Computed values

RuCl2(CO)3 adsorbed on Ru(0001) precovered with 3.9 C2H5 per nm², 1.02 nm² cell | optB88-vdW//rev-vdW-DF2 (remark: the same calculation in rev-vdW-DF2 missed its lab check on clean surfaces; an adsorbed state may be short-lived; it may split as it lands) | adsorption energy difference from the bare surface (positive if weaker) 0.40 eV
MoO₂Br₂ on the (321) surface of molybdenum precovered with 10.8 oxygen atoms per nm², 1.11 nm² cell | r²SCAN+rVV10//rev-vdW-DF2 (remark: the same calculation in rev-vdW-DF2 missed its lab check on clean surfaces; the layer rearranges into a higher form than its reference, and a lower one may exist; an adsorbed state may be short-lived; it may split as it lands) | adsorption energy difference from the bare surface (positive if weaker) 3.19 eV
SiHCl3 adsorbed on Ni-terminated δ-Ni2Si(100) (axes b < a < c) precovered with 22.9 Ni per nm², 1.05 nm² cell | r²SCAN+rVV10//rev-vdW-DF2 (remark: the same calculation in rev-vdW-DF2 missed its lab check on clean surfaces; may include the slab's own magnetism; an adsorbed state may be short-lived; it may split as it lands; it binds differently on the clean surface) | adsorption energy difference from the bare surface (positive if weaker) 0.68 eV
Al(CH3)3 adsorbed on Al-terminated Al3Ti(110) precovered with 8.6 Br per nm², 1.4 nm² cell | rev-vdW-DF2 (remark: this method missed its lab check on clean surfaces; the surface itself rearranges; the layer rearranges into a lower form than its reference; an adsorbed state may be short-lived; it may split as it lands; the layer has a lower arrangement that the search missed; may include a further rebuilding of the surface; it binds differently on the clean surface) | adsorption energy difference from the bare surface (positive if weaker) 0.47 eV